Computed values

A 2D sheet of HfSn2Te3S2Se was studied in CHGNet 0.3.0 (machine-learned potential), where its ΔE_mix vs. isostructural 2D HfSn2S5Se and 2D HfSn2Te5Se equals 16.62 meV per atom.